DFT results

crystal, symmetry, functional, cell volume per atom [Å³/atom]
Na₂BaPtO₄, "I4̄m2, no. 119", HSE03, 15
PtNiCuRu, "Pmmm, no. 47", HSEsol, 12